DFT results

Within r2SCAN meta-GGA, MgCs2Br4 [I4/mmm] is found to have an E_form of -1.9 eV atom⁻¹.
A15 IrTi3 [Pm-3n] was studied in r2SCAN meta-GGA, where its maximum local magnetic moment equals 0.34 μ_B, its magnetisation μ0M equals 0.07 T, its magnitude of the spin polarization at the Fermi level equals 1 % and its energy of the lowest non-ferromagnetic order relative to the ferromagnetic state equals -4 meV per magnetic atom.
Within r2SCAN meta-GGA, the MoY6O12(0001) surface [R-3] is found to have an Ead (intact H2, r2SCAN) of -0.10 eV.
Within r2SCAN meta-GGA, the (01-12) surface of ScCuSb [R3m] is found to have a surface energy σ of 1.3 J/m^2.